Crystal & Space group & System & Method & Remark & Result \\
\hline
diamond cubic Si & Fd-3m & vacancy of Si next to interstitial Li, charge +1, spin 1, about Cs symmetry, nucleus: Si with 4 Si at 2.36 to 2.37 Å, 3.68 Å from the atom with the most spin, mean of 2 alike & r2SCAN on HSE06 geometries & the isotropic part lacks core polarization & isotropic ²⁹Si hyperfine parameter A_iso -12.6 MHz; anisotropic HF interaction constant b for ²⁹Si (defined by A∥ = a + 2b) -2.55 MHz \\
non-crystalline SiO2 with 4.1 surface OH groups per square nanometer & - & reaction O-[C5H13O2Si]* + HfCp(NMe2)3 → O-Hf(C5H5)(NMe2)2* + [C5H13O2Si]NMe2 (HfCp(NMe2)3 = (cyclopentadienyl)tris(dimethylamido)hafnium) at a full inhibitor layer of trimethoxy(propyl)silane (bound by Si(nPr)(OMe)3 + H* → SiC5H13O2* + CH4O; 2.8 per nm²), less one molecule per cell,, simulation cell cross-section 1.45 nm² & HSE06-D3(BJ)//r2SCAN+rVV10 & not checked against measurements; one patch of a glass that a learned potential made; the separated products may be too high; the slab has a lower form & ΔEr for non-interacting reactants going to non-interacting products 0.01 eV \\
hydroxylated m-ZrO2(-111) surface (4.5 bridging OH/nm²) & - & reaction MoCl5 → MoCl4* + Cl*, simulation cell cross-section 1.33 nm² & r2SCAN+rVV10 & this method missed its lab check on barriers; an unconfirmed saddle; includes a rearrangement of the surface; other bonds change too; the saddle may be that of another motion & activation barrier relative to the adsorbed state 0.39 eV \\
missing O atom with N added, near the boundary of amorphous Al2O3 on amorphous InGa3Zn2O8 & - & 0.8 angstroms inside the InGa3Zn2O8 (amorphous) from interface 2 & HISS & one site in one model; shallow levels aren't counted; includes a wider rearrangement of the stack & stable charge state at the a-InGa3Zn2O8 VBM 4 e; stable defect charge for the Fermi level at the bottom of the conduction band of amorphous InGa3Zn2O8 -1 e \\
amorphous Ga-Zn oxide (Ga:Zn = 5:1) & - & O atom (neighbours Ga at 1.87 Å (which has 4 O), Ga at 1.91 Å (4 O), Ga at 2.07 Å (5 O); H at 2.00 Å; 2.0 Å from the defect) at interstitial H (charge 0; as H on metal; nearest metals Ga at 2.0 Å, Ga at 2.1 Å, Ga at 2.3 Å, Ga at 2.5 Å and Ga at 3.0 Å) & HSE06 on r2SCAN geometries & a learned potential made the glass; this form is never the stable one in HSE06 & s-orbital spin population in the atom's PAW sphere 0.008 electrons; p spin population ρp inside the atom's PAW sphere 0.139 electrons \\
Al(CH3CH(CH3)O)I2 adsorbed on Al-terminated Al3Ti(110) & - & - & optB88-vdW//rev-vdW-DF2 & the same calculation in rev-vdW-DF2 missed its lab check & chemisorption or physisorption energy (negative if bound) -2.96 eV; formation energy E_f with respect to solid aluminum and gaseous CH4, H2O, HI and H2 -3.75 eV \\
monoclinic HfO2 & P21/c & Nb on Hf's site next to a vacancy of O, on the O site with 4 Hf neighbours at a mean 2.20 Å, net spin 2 μB at charge -1 and 1 μB at charge -2 & HSE06 hybrid DFT & such values missed their lab check & Franck–Condon shift dFC in charge state -1, from the geometry of charge state -2 0.84 eV; electron–phonon coupling strength (Huang–Rhys factor) in charge state -1, from the geometry of charge state -2 23; ħΩ (charge -1, -1/-2 configuration coordinate) 28 meV; Franck–Condon shift dFC in charge state -2, from the geometry of charge state -1 0.74 eV; electron–phonon coupling strength (Huang–Rhys factor) in charge state -2, from the geometry of charge state -1 20; ħΩ (charge -2, -1/-2 configuration coordinate) 28 meV \\
Ru(0001) with one hcp-bound O atom per four top-layer Ru atoms (2×2 periodicity) & - & C atom (bonded to 2 H, C and Ru) of intact adsorbed RuCpEt(CO)2, surface coverage 0.99 nm⁻² & RPBE ΔSCF on r2SCAN+rVV10 geometries & not checked against measurements; at best metastable, as a reacted form is lower & core-level C 1s binding-energy shift (relative to C bonded to 2 H, C and Ru in gaseous RuCpEt(CO)2, after adding the adsorbate-free surface's work function) -0.85 eV \\
tricarbonyl(1,3-cyclohexadiene)ruthenium adsorbed on bare W(110) & - & coverage 0.88 per nm², reacted: split into RuC8H8O2 (on W) and CO (on W), 1 Ru-C bond opened & vdW-DF2 & the same calculation in r2SCAN+rVV10 missed its lab check; other products may be lower & adsorption energy of the reacted state relative to the gas-phase molecule (negative if exothermic) -3.00 eV \\
amorphous InGaZnO4 & - & Ga atom (bonded to 4 O; 3.01 Å from the defect) at an O vacancy (charge +2; the missing O was bonded to 2 Ga and 1 Zn; nearest metals Ga at 2.3 Å, Zn at 2.6 Å, Ga at 3.0 Å, Ga at 3.4 Å and Zn at 3.4 Å) & LAK on r2SCAN geometries & such values missed their lab check; a learned potential made the glass; the sign means little, as η is near 1 & C_Q(⁷¹Ga) 16.0 MHz \\
reaction TaCl3Br(g) + e⁻ → TaCl2Br⁺(g) + Cl⁻(g) + e⁻ & - & - & B2GP-PLYP-D3(BJ)//ωB97X-D3(BJ) & not checked against measurements & minimum energy thermochemically required for the reaction at 0 K 8.31 eV \\
C14 ScOs2 & - & - & r2SCAN + SOC + Boltzmann transport & the same calculation in r2SCAN missed its lab check; the mean free path is too short for Boltzmann transport to be reliable & phonon-limited electrical resistivity along a at 295 K 155 μΩ-cm; phonon-limited electrical resistivity along c at 295 K 56.2 μΩ-cm; orientationally averaged phonon-limited resistivity at 295 K 97.7 μΩ-cm \\
a-In–Ga–Zn–O with cation ratio In:Ga:Zn = 2:1:2 & - & O atom (of a hydroxyl; neighbours Zn at 2.09 Å (which has 4 O), In at 2.19 Å (6 O), In at 2.20 Å (6 O); H at 0.998 Å; 1.0 Å from the defect) at interstitial H (charge +1; as a hydroxyl; nearest metals In at 2.6 Å, Zn at 2.7 Å, In at 2.7 Å, In at 2.7 Å and In at 2.8 Å) & HSE06 ΔSCF on r2SCAN geometries & a learned potential made the glass; without the cell's charged background, about 0.2 eV higher per unit of positive charge & O 1s binding energy relative to the average for oxygen in the defect-free film 1.12 eV \\
acac-release step BHOC(CH3)(CHC(CH3)(O))* ⟶ acac* + BH* at the Mo(321) surface & - & acac: acetylacetonate & rev-vdW-DF2 & not checked against measurements & ΔrE for separately adsorbed species -0.36 eV \\
reaction C6H6* → CHCHCHCHCHCH* on Cu(111) & - & - & harmonic transition-state theory on RPBE//rev-vdW-DF2 & the reactant is unbound in this method, so this means little & log10 kf(200 °C) in s⁻¹ -16.7; log10 kf(300 °C) in s⁻¹ -11.8; log10 kf(400 °C) in s⁻¹ -8.4 \\
the gas-phase dissociative electron attachment e⁻ + IrH(CO)4 → Ir(CO)4 + H⁻ & - & - & PBE0-D3(BJ)//ωB97X-D3(BJ) & not checked against measurements & minimum energy thermochemically required for the reaction at 0 K 2.42 eV \\
clean TiN(100) & - & butylphosphonic acid adsorbed, simulation cell cross-section 1.16 nm² & r2SCAN+rVV10 & not checked against measurements; the adsorbed molecule has all but reacted & energy change on adsorption of the intact molecule (negative if bound) -1.80 eV \\
gaseous GaMe2 & - & name: dimethylgallium & binary-encounter-Bethe (BEB) theory on Hartree-Fock orbitals with an ωB97M-V threshold & not checked against measurements & maximum total electron-impact ionization cross section 9.51 Å²; electron energy at the ionization cross section maximum 70 eV \\
a-In–Ga–Zn–O with cation ratio In:Ga:Zn = 2:2:1 & - & O atom (bonded to 1 In and 2 Ga; 3.73 Å from the defect) at interstitial H (charge -1; as a hydroxyl; nearest metals In at 2.6 Å, Ga at 2.7 Å, In at 2.8 Å, In at 2.9 Å and In at 2.9 Å) & HSE06 on r2SCAN geometries & such values missed their lab check; a learned potential made the glass; the structure isn't a minimum in HSE06; metals trap two of the electrons, and in HSE06 such forms are almost never as stable as charge +1; includes a lasting rearrangement of the glass & ¹⁷O NMR quadrupolar coupling parameter C_Q -2.91 MHz \\
TiB2 & P6/mmm & Cu migration by the interstitial mechanism & r2SCAN meta-GGA & - & net Bader charge of the Cu atom in the transition state -0.32 e; magnetic moment of Cu at the transition state 0.0 μ_B; defect relaxation volume in the saddle-point configuration 17.2 Å3; shortest Cu–B separation in the transition-state geometry 1.97 angstrom; shortest Cu–Ti separation in the transition-state geometry 2.01 angstrom \\
gas-phase dissociative electron attachment e⁻ + Si(allyl)Me3 → Si(allyl)Me2 + CH3⁻ & - & - & PBE0-D3(BJ)//ωB97X-D3(BJ) & not checked against measurements & minimum energy thermochemically required for the reaction at 0 K 3.70 eV \\
a 5-atom Rh cluster on bare ZrN(100) & - & lowest heaped or upright form & r2SCAN+rVV10 & - & minimum intra-cluster Rh-Rh bond length 2.61 angstrom; shortest interatomic distance to N in the surface 1.99 angstrom; net Bader charge of the cluster -2.37 e; Hirshfeld-partitioned net spin moment on the supported cluster 0.0 μ_B; E_adh (vs. isolated cluster at its as-adsorbed geometry, positive if bound) 14.44 eV \\
dissociative electron attachment to gas-phase SnHCl yielding SnCl⁻ + H & - & - & PBE0-D3(BJ)//ωB97X-D3(BJ) & not checked against measurements & minimum energy thermochemically required for the reaction at 0 K 1.04 eV \\
an adatom of Pt on free-standing monolayer h-BN & - & - & HSE06 hybrid DFT & such sites, shapes and spins missed their lab check & total spin magnetization for charge state +1 1 μ_B; distance from Pt to the nearest B atom, charge state q = +1 2.21 angstrom; net atomic charge of Pt from Bader analysis, charge state +1 0.44 e; total spin magnetization for charge state 0 0.0 μ_B; distance from Pt to the nearest N atom, charge state q = 0 2.01 angstrom; net atomic charge of Pt from Bader analysis, charge state 0 -0.08 e \\